- bare Al(111), ordered monolayer of the alcohol C18H38O (R-OH → RO* + ½ H2, R = octadecyl), 4.15 molecules per nm², 2 per cell: BEEF-vdW on rev-vdW-DF2 geometries (remark: not checked against measurements; a thicker slab binds a little more weakly) per-molecule reaction energy ΔE_r (from the uncoated surface and gaseous reactant, ΔE_r < 0 favorable) -2.27 eV
- a bilayer of SnSSe (S-Sn-Se from the bottom) on SnSe2 in AbC AcB stacking, sites lettered from the bottom, anions in capitals, strained to a common lattice: rev-vdW-DF2 with spin-orbit coupling (remark: not checked against measurements) computed bandgap energy 0.4 eV
- amorphous ternary oxide containing gallium and zinc in a mole ratio of 1 to 5, O atom (bonded to 1 Ga and 3 Zn; 3.66 Å from the defect) at interstitial H (charge -1; as a hydroxyl; nearest metals Zn at 2.5 Å, Zn at 2.6 Å, Zn at 2.7 Å, Zn at 2.8 Å and Zn at 2.9 Å): HSE06 on r2SCAN geometries (remark: such values missed their lab check; a learned potential made the glass; metals trap two of the electrons, and in HSE06 such forms are almost never as stable as charge +1; includes a lasting rearrangement of the glass; the sign means little, as η is near 1) ¹⁷O quadrupolar coupling constant C_Q 3.39 MHz
- Zr(cyclo[C(CH2)CHCHCHCH])(CH3O)(MeCp)(CH3) adsorbed on Si-terminated ZrSi2(021) (axes c < a < b): rev-vdW-DF2 net adsorbate charge (Bader partitioning of the electron density) -0.67 e, work function change upon adsorption at one adsorbate per 1.53 nm² -0.30 eV, harmonic ν_max of the adsorbate 3159 cm-1
- dimerized Si(100) (2×1) with a monolayer of Cl, one on each dimer atom, S atom (in F2S, which has no bond to the surface; bonded to 2 F) of reacted SF4 (split into F2S (with no bond to the surface) and 2 × F (on Si)), adsorbed at a surface density of 0.85 × 10¹⁴ per cm²: HSE06 ΔSCF on r2SCAN+rVV10 geometries (remark: its lab check passed, but had no case like this; other products may be lower; less sure, as electrons probably drifted into a level that the hole pulls down) S 2p3/2 binding energy (referenced to the vacuum level of the adsorbate-free surface, calibrated to one measured line) 171.76 eV
- aqueous-phase reaction in which the HO2⁻ anion oxidizes the Si-H bond of a SiH(SiH3)2-H cluster used to model silicon, stepwise oxidative pathway, 1 M etchant, 6 added explicit waters: r2SCAN-D4/SMD//B3LYP-D4 (remark: this method missed its lab check) Gibbs free energy of the reactant complex relative to the separated reactants at 25 °C 23.4 kJ mol⁻¹, Gibbs free energy of the first transition state (Si-O bond formation) relative to the separated reactants at 25 °C 40.7 kJ mol⁻¹, Gibbs free energy of the intermediate (adduct) relative to the separated reactants at 25 °C 27.2 kJ mol⁻¹, Gibbs free energy of TS2 (H–O bond formation, Si–H and O–O bond cleavage) relative to the separated reactants at 25 °C 46.8 kJ mol⁻¹, G_rel of the product complex (25 °C, reference: infinitely separated reactants) -404.4 kJ mol⁻¹
- amorphous ternary oxide containing gallium and zinc in a mole ratio of 5 to 1, O atom (neighbours Ga at 1.86 Å (which has 4 O), Ga at 1.87 Å (4 O), Zn at 1.97 Å (4 O); 2.23 Å from the defect) at an O vacancy (charge +2; the missing O was bonded to 2 Ga and 1 Zn; nearest metals Ga at 2.0 Å, Zn at 2.4 Å, Ga at 2.9 Å, Ga at 3.0 Å and Ga at 3.1 Å): r2SCAN with a full core hole (remark: such values missed their lab check; a learned potential made the glass; includes a lasting rearrangement of the glass) ΔE_onset (O K-edge XAS, relative to the same atom without the defect) 0.31 eV, O K-edge absorption centroid shift relative to the same atom without the defect -0.05 eV
- orthorhombic Pca2₁ ZrO2, in-plane lattice fixed to the polar phase's (101) plane at +2% biaxial strain, most stable orientation of this phase: DFT (LDA) (remark: not checked against measurements) pseudocubic short-axis length 5.041 Å, median of the three pseudocubic lattice parameters 5.117 Å, maximum pseudocubic lattice parameter 5.219 Å
- molybdenite (MoS2) in P63/mmc, Re substituting for Mo complexed with C substituting for S, 2H polytype, at the measured lattice, charge -1, Cs symmetry, local vibrational mode: the 2nd highest of 3: RPBE harmonic vibrational frequency 586 cm-1
- clean GaAs(110), Cl atom (bonded to Ti, and to Ga of the surface; one of 2 alike) of intact adsorbed TiCl4, adsorbed at a surface density of 0.74 × 10¹⁴ per cm²: HSE06 ΔSCF on r2SCAN+rVV10 geometries (remark: its lab check passed, but had no case like this) Cl 2p3/2 binding energy (referenced to the vacuum level of the adsorbate-free surface, calibrated to one measured line) 203.76 eV
- amorphous 3:2:1 indium-gallium-zinc oxide, O atom (bonded to 2 In and 2 Zn at 1.93 to 2.29 Å) (the higher in coupling of 2 such), undefected host, quenched structure no. 7: LAK on r2SCAN geometries (remark: such values missed their lab check; a learned potential made the glass) ¹⁷O quadrupolar coupling constant C_Q 2.27 MHz
- OH-terminated α-cristobalite SiO2(101) with 4.9 OH nm⁻² as single silanols, reaction O-AlEt(OH)* + H2O → O-Al(OH)2* + C2H6 (co-reactant's ligand exchange; following O-H* + AlEt3 → O-AlEt2* + C2H6 and then O-AlEt2* + H2O → O-AlEt(OH)* + C2H6; the grafted Al is bonded to one O and one OH of the surface), 1.63 nm² supercell: HSE06-D3(BJ)//r2SCAN+rVV10 (remark: r2SCAN+rVV10 missed its lab check on barriers) E_act (adsorbed reactants → TS) 1.42 eV, ΔE_TS (vs. separated reactants) 0.34 eV, E_a,rev (from adsorbed products) 2.08 eV
- aqueous conversion of [WCl(OH)3(H2O)2] (distorted octahedral, triplet) to [WOCl(OH)(H2O)3] (octahedral, singlet), atom balance closed with H2O(liq): r2SCAN-D4/SMD//B3LYP-D4 with no outer waters (remark: not checked against measurements) standard ΔG at 25 °C 66.3 kJ mol⁻¹
- amorphous 5:1:6 indium-gallium-zinc oxide, O atom (bonded to 3 In; 2.62 Å from the defect) at interstitial H (charge -1; as H on metal; nearest metals Zn at 1.6 Å, In at 2.6 Å, Zn at 2.7 Å, Ga at 3.1 Å and Zn at 3.1 Å): HSE06 on r2SCAN geometries (remark: such values missed their lab check; a learned potential made the glass; usually not the lowest form at this charge; includes a lasting rearrangement of the glass) ¹⁷O quadrupolar coupling constant C_Q 5.38 MHz
- elementary step H2* → 2 H* on the Si-terminated (111) surface of NiSi2 bearing 13.0 preadsorbed Ni per nm², surface cell area 1.15 nm²: r2SCAN+rVV10//rev-vdW-DF2 (remark: not checked against measurements) ΔE of reaction with adsorbates at infinite separation 0.13 eV
- diffusion of the pair of substitutional C and a vacancy on Si sites along the (131) twin boundary in C54 TiSi2, with a the shortest axis and c the longest: RPBE (remark: not checked against measurements) E_m along [10-1] 1.32 eV, migration energy in the plane, orthogonal to [10-1] 1.77 eV, lowest-direction migration energy relative to bulk 0.21 eV, migration barrier in the easiest direction minus the bulk's, plus the segregation energy -1.37 eV